Computed values

We ran r2SCAN+U on triclinic calcium indium chromium fluoride (Ca₈InCr₇F₄₀) [P-1, No. 2] and found that its modulus of elasticity in shear is 34 GPa and its Young's modulus is 87 GPa. When La3BiS6 [P21/m] is calculated with DFT (r2SCAN), the modulus of elasticity in shear is 33 GPa and the Young's modulus is 85 GPa. When titanium silicon carbide MAX phase is calculated with DFT (r2SCAN), the modulus of elasticity in shear is 148 GPa and the Young's modulus is 354 GPa. Experiment gives it a shear modulus of 143.8 GPa (polycrystal, 298 K, resonant ultrasound spectroscopy) and a Young's modulus of 326 GPa. When tetragonal Sr₃Zn intermetallic [P4/mmm, No. 123] is calculated with r2SCAN+rVV10, the modulus of elasticity in shear is 12 GPa and the Young's modulus is 29 GPa. We ran r2SCAN+D4 on triclinic Al₂Te₄O₁₁ [P1, No. 1] and found that its modulus of elasticity in shear is 14 GPa and its Young's modulus is 35 GPa. We ran DFT (r2SCAN) on tetragonal Sr₃Sc₂O₅Br₂ [I4/mmm, No. 139] and found that its modulus of elasticity in shear is 37 GPa and its Young's modulus is 88 GPa. We ran r2SCAN+U+rVV10 on pyrochlore Y₂Mn₂O₇ and found that its modulus of elasticity in shear is 123 GPa and its Young's modulus is 308 GPa. When monoclinic magnesium vanadium oxide (MgV₃O₈) [P2₁/c, No. 14] is calculated with r2SCAN+U, the modulus of elasticity in shear is 46 GPa and the Young's modulus is 120 GPa. We ran DFT (r2SCAN) on ThFe3Al2 [P6/mmm] and found that its modulus of elasticity in shear is 66 GPa and its Young's modulus is 165 GPa. We ran r2SCAN+rVV10 on hexagonal zirconium indium silicide (Zr₅In₃Si) [P6₃/mcm, No. 193] and found that its modulus of elasticity in shear is 69 GPa and its Young's modulus is 170 GPa. When NaLuS2 [R-3m] is calculated with r2SCAN+rVV10, the modulus of elasticity in shear is 38 GPa and the Young's modulus is 94 GPa. We ran DFT (r2SCAN) on orthorhombic TlO(OH) [Pmn2₁, No. 31] and found that its modulus of elasticity in shear is 35 GPa and its Young's modulus is 95 GPa. We ran DFT (r2SCAN) on skutterudite Co₂Ge₃S₃ and found that its modulus of elasticity in shear is 92 GPa and its Young's modulus is 219 GPa. When orthorhombic platinum silicide (PtSi₂) [Pnnm, No. 58] is calculated with DFT (r2SCAN), the modulus of elasticity in shear is 79 GPa and the Young's modulus is 203 GPa. When V3PN [Cmcm] is calculated with DFT (r2SCAN), the modulus of elasticity in shear is 120 GPa and the Young's modulus is 311 GPa. We ran DFT (r2SCAN) on Ru5Rh3 [Pmm2] and found that its modulus of elasticity in shear is 162 GPa and its Young's modulus is 414 GPa.